When TeO$_{2}$ (tellurium(IV) oxide) in P2$_{1}$/c is calculated with r2SCAN, the theoretical density is 5.19 g/cm3, the decomposition energy ΔE$_{d}$ (compound minus competing phases) is 39 meV/atom and the cohesive energy is 3.67 eV per atom. When TeO2 (P41212) is measured, the cohesive energy is 3.57 eV per atom (heats of formation). When TeO2 (tetragonal, P41212) is measured, the density is 5.99 g/cm³ (298 K, X-ray density).

When BeGa$_{2}$S$_{4}$ in Pnma is calculated with r2SCANh, the computed smallest direct band-gap energy E$_{g}$,dir is 3.07 eV and the theoretical density is 3.42 g/cm3.

We ran r2SCAN on Co$_{3}$NiB$_{2}$ in Fmm2 and found that its E$_{form}$ is -0.2 eV per atom.

When BaOs$_{2}$O$_{6}$ in P-31m is calculated with r2SCAN, the average volume per atom is 15 A^3/atom.

We ran r2SCAN on FrCsSe$_{2}$ in I-4m2 and found that its average volume per atom is 59 A^3/atom.

We ran B3LYP on ZnTaO$_{3}$F in Pc and found that its average volume per atom is 12 A^3/atom.

When Tl$_{2}$HgSnS$_{4}$ in I-42m is calculated with r2SCAN+rVV10, the magnetization M is 0.0 μB/atom.

We ran r2SCAN+U on FePdF$_{5}$ in C2/c and found that its E$_{form}$ is -2.1 eV per atom.